Y3In4 (Immm)
functional: r²SCAN
average QTAIM charge of Y: 1.39 e
average QTAIM charge of In: -1.04 e

Rb6AlAs3 (P21/m)
functional: r2SCAN+rVV10
principal EFG component Vzz at the Al site: 4.77 ×10²¹ V/m²
asymmetry parameter of the electric field gradient at Al: 0.18
absolute value of the nuclear quadrupole coupling constant of aluminum: 16.9 MHz
highest Al NQR frequency: 5.04 MHz

Ca5In2Ge (I4/mcm)
functional: r²SCAN
closest In–In contact distance: 2.81 angstrom
nearest-neighbour Ca–In distance: 3.21 angstrom
nearest-neighbour Ca–Ge distance: 3.37 angstrom

monoclinic Al₂ZnAg₆ (C2/c)
functional: r²SCAN
Ag-4d N(EF) per eV per Ag atom: 0.037
Zn-3d N(EF) per eV per Zn atom: 0.004
Al-3p N(EF) per eV per Al atom: 0.33

orthorhombic Al₂Ni₅ (Cccm)
functional: r²SCAN
mean atoms-in-molecules (AIM) basin volume for Ni: 13.7 Å^3
mean atoms-in-molecules (AIM) basin volume for Al: 5.8 Å^3

rhombohedral Cr₃MnNa₃O₈ (R3̄m)
functional: r2SCAN+U
me* (DOS): 2.3 mₑ
electron effective density of states (Nc) at 300 K: 8.6e+19 cm^-3
energy separation to the next conduction band of the same spin: 0.23 eV
mh*: 5.5 mₑ
valence-band density-of-states effective mass: 6.4 mₑ
Nv at 300 K: 4.1e+20 cm^-3

orthorhombic SrCs₂Cl₄ (Pbam)
functional: r2SCAN+rVV10
nearest-neighbour Sr–Cl distance: 2.84 angstrom
nearest-neighbour Cs–Cl distance: 3.38 angstrom

cubic ZrRu₂Si (Fm3̄m)
functional: r2SCAN with spin–orbit coupling
r2SCAN band gap with spin-orbit coupling: 0.37 eV

tetragonal RhRuYB₂ (I4̄m2)
functional: r²SCAN
Fermi-level density of states: 0.13 per eV per atom

orthorhombic VB (Pnma)
functional: r²SCAN
B0: 287 GPa

monoclinic LaNaK₂Br₆ (P2₁/c)
functional: HSE06
computed minimum direct energy gap: 5.78 eV
computed energy gap including spin-orbit interaction: 5.59 eV
computed direct band gap with SOC: 5.62 eV

hexagonal BaZnBO₃F (P6̄)
functional: r²SCAN
effective mass of conduction electrons within the a–b plane: 0.52 mₑ
electron effective mass along the c axis: 0.49 mₑ

Sr5Ge2Te2 (Cmce)
functional: r2SCAN+rVV10
C11: 76.8 GPa
C12: 18.1 GPa
C13: 18.1 GPa
C22: 78.4 GPa
C23: 20.7 GPa
C33: 76.9 GPa

orthorhombic V₄SiTe₄ (Pbam)
functional: r2SCAN+rVV10
occupied Te 5p band center relative to the Fermi level: -2.99 eV

monoclinic CoV₂Ge (P2₁/m)
functional: r²SCAN
absolute value of the nuclear quadrupole coupling constant of germanium: 21.3 MHz
highest Ge NQR frequency: 3.50 MHz

orthorhombic AlFeTa (Imma)
functional: r²SCAN
average QTAIM charge of Ta: 0.52 e
average QTAIM charge of Fe: -1.65 e
average QTAIM charge of Al: 1.13 e